Computed values

- amorphous oxide of Ga and Zn in the atomic ratio 1:2, O atom (bonded to 1 Ga and 3 Zn; 3.75 Å from the defect) at an O vacancy holding one H (charge -1; as H on metal; the missing O was bonded to 1 Ga and 3 Zn; nearest metals Zn at 1.8 Å, Zn at 1.9 Å, Ga at 2.3 Å, Zn at 2.4 Å and Zn at 3.3 Å): HSE06 on r²SCAN geometries (remark: such values missed their lab check; a learned potential made the glass; metals trap two of the electrons, and in HSE06 such forms are almost never as stable as charge +1; includes a lasting rearrangement of the glass) quadrupole coupling C_Q of ¹⁷O 2.81 MHz
- amorphous oxide of In and Zn in the atomic ratio 1:2, O atom (bonded to 2 In and 2 Zn at 1.85 to 2.18 Å), sample 7, generated by quenching, no defect introduced: HSE06 on r²SCAN geometries (remark: such values missed their lab check; a learned potential made the glass) quadrupole coupling C_Q of ¹⁷O -2.16 MHz
- amorphous In-Ga-Zn oxide (In:Ga:Zn = 2:1:3), O atom (bonded to 2 In and 1 Zn; 3.69 Å from the defect) at interstitial H (charge -1; as a hydroxyl; nearest metals Ga at 2.3 Å, Zn at 2.6 Å, Ga at 2.6 Å, In at 2.8 Å and In at 2.8 Å): HSE06 on r²SCAN geometries (remark: such values missed their lab check; a learned potential made the glass; metals trap two of the electrons, and in HSE06 such forms are almost never as stable as charge +1; includes a lasting rearrangement of the glass) quadrupole coupling C_Q of ¹⁷O 4.55 MHz
- amorphous oxide of In and Zn in the atomic ratio 5:1, O atom (bonded to 3 In and 1 Zn; 2.99 Å from the defect) at interstitial H (charge -1; as H on metal; nearest metals In at 1.9 Å, In at 1.9 Å, In at 3.2 Å, In at 3.2 Å and In at 3.5 Å): r²SCAN (remark: such values missed their lab check; a learned potential made the glass; usually not the lowest form at this charge; includes a lasting rearrangement of the glass) quadrupole coupling C_Q of ¹⁷O 3.08 MHz, field-gradient asymmetry η 0.07
- amorphous oxide of In and Ga in the atomic ratio 1:2, O atom (bonded to 1 In and 2 Ga; 2.74 Å from the defect) at interstitial H (charge -1; as H on metal; nearest metals Ga at 1.7 Å, In at 1.9 Å, In at 2.4 Å, Ga at 2.9 Å and Ga at 3.4 Å): HSE06 on r²SCAN geometries (remark: such values missed their lab check; a learned potential made the glass; usually not the lowest form at this charge) quadrupole coupling C_Q of ¹⁷O 5.62 MHz
- amorphous In-Ga-Zn oxide (In:Ga:Zn = 1:3:6), O atom (bonded to 4 Zn; 2.97 Å from the defect) at an O vacancy holding one H (charge +1; as H on metal; the missing O was bonded to 1 Ga and 2 Zn; nearest metals Zn at 1.8 Å, Ga at 1.8 Å, Ga at 2.8 Å, Zn at 2.9 Å and Zn at 3.4 Å): r²SCAN (remark: such values missed their lab check; a learned potential made the glass; the sign means little, as η is near 1) quadrupole coupling C_Q of ¹⁷O 1.10 MHz, field-gradient asymmetry η 0.93
- amorphous oxide of Ga and Zn in the atomic ratio 1:1, O atom (bonded to 4 Zn; 2.69 Å from the defect) at interstitial H (charge -1; as H on metal; nearest metals Zn at 1.7 Å, Ga at 1.8 Å, Zn at 2.6 Å, Ga at 2.7 Å and Zn at 2.7 Å): r²SCAN (remark: such values missed their lab check; a learned potential made the glass; usually not the lowest form at this charge) quadrupole coupling C_Q of ¹⁷O -3.18 MHz, field-gradient asymmetry η 0.77
- amorphous oxide of In and Zn in the atomic ratio 2:1, O atom (bonded to 1 In and 3 Zn; 3.06 Å from the defect) at an O vacancy holding two H (charge +2; as one H on metal and a hydroxyl; the missing O was bonded to 1 In and 2 Zn; nearest metals Zn at 1.7 Å, In at 2.1 Å, Zn at 2.5 Å, In at 3.4 Å and In at 3.5 Å): r²SCAN (remark: such values missed their lab check; a learned potential made the glass) quadrupole coupling C_Q of ¹⁷O -1.53 MHz, field-gradient asymmetry η 0.75
- am-Ga2O3, O atom (bonded to 3 Ga; 3.97 Å from the defect) (the higher in coupling of 2 such) at interstitial H (charge -1; as a hydroxyl; nearest metals Ga at 2.4 Å, Ga at 2.6 Å, Ga at 2.6 Å, Ga at 2.7 Å and Ga at 2.8 Å): r²SCAN (remark: such values missed their lab check; a learned potential made the glass; metals trap two of the electrons; includes a lasting rearrangement of the glass) quadrupole coupling C_Q of ¹⁷O 4.99 MHz, field-gradient asymmetry η 0.66
- a-In–Ga–Zn–O with cation ratio In:Ga:Zn = 3:2:1, O atom (bonded to 1 In, 1 Ga and 2 Zn; 2.80 Å from the defect) at interstitial H (charge +1; as a hydroxyl; nearest metals Ga at 2.4 Å, Zn at 2.4 Å, Zn at 2.6 Å, In at 2.6 Å and In at 2.7 Å): r²SCAN (remark: such values missed their lab check; a learned potential made the glass) quadrupole coupling C_Q of ¹⁷O -2.08 MHz, field-gradient asymmetry η 0.28
- InGaZnO4 (amorphous, quench rate = 3 K/ps), O atom (bonded to 1 In, 1 Ga and 2 Zn; 3.80 Å from the defect) at an O vacancy (charge 0; the missing O was bonded to 2 In and 1 Ga; nearest metals In at 1.4 Å, In at 2.3 Å, Ga at 2.4 Å, In at 3.1 Å and Zn at 3.2 Å): LAK on r²SCAN geometries (remark: such values missed their lab check; a learned potential made the glass; the sign means little, as η is near 1) quadrupole coupling C_Q of ¹⁷O 3.43 MHz
- amorphous oxide of In and Ga in the atomic ratio 1:5, O atom (bonded to 4 Ga; 2.86 Å from the defect) at an O vacancy holding one H (charge +1; as H on metal; the missing O was bonded to 3 Ga; nearest metals Ga at 1.8 Å, Ga at 2.0 Å, Ga at 2.1 Å, Ga at 3.1 Å and Ga at 3.6 Å): r²SCAN (remark: such values missed their lab check; a learned potential made the glass) quadrupole coupling C_Q of ¹⁷O -5.03 MHz, field-gradient asymmetry η 0.60
- amorphous In-Ga oxide (In:Ga = 1:1), O atom (bonded to 2 In and 1 Ga; 3.24 Å from the defect) (the higher in coupling of 2 such) at an O vacancy (charge +2; the missing O was bonded to 1 In and 2 Ga; nearest metals In at 2.4 Å, Ga at 2.9 Å, In at 3.3 Å, Ga at 3.4 Å and Ga at 3.5 Å): HSE06 on r²SCAN geometries (remark: such values missed their lab check; a learned potential made the glass; includes a lasting rearrangement of the glass) quadrupole coupling C_Q of ¹⁷O 6.05 MHz
- a-In–Ga–Zn–O with cation ratio In:Ga:Zn = 2:1:2, O atom (bonded to 3 In and 1 Zn at 1.96 to 2.19 Å), sample 6, generated by quenching, no defect introduced: HSE06 on r²SCAN geometries (remark: such values missed their lab check; a learned potential made the glass) quadrupole coupling C_Q of ¹⁷O 2.00 MHz
- a-In–Ga–Zn–O with cation ratio In:Ga:Zn = 2:3:1, O atom (bonded to 2 Ga and 1 Zn; 3.33 Å from the defect) at an O vacancy (charge 0; the missing O was bonded to 2 Ga and 1 Zn; nearest metals Ga at 1.5 Å, Zn at 1.8 Å, In at 2.5 Å, Ga at 3.0 Å and Zn at 3.2 Å): HSE06 on r²SCAN geometries (remark: such values missed their lab check; a learned potential made the glass) quadrupole coupling C_Q of ¹⁷O 5.84 MHz
- amorphous oxide of Ga and Zn in the atomic ratio 5:1, O atom (bonded to 2 Ga and 1 Zn at 1.82 to 2.05 Å), sample 4, generated by quenching, no defect introduced: HSE06 on r²SCAN geometries (remark: such values missed their lab check; a learned potential made the glass) quadrupole coupling C_Q of ¹⁷O 5.75 MHz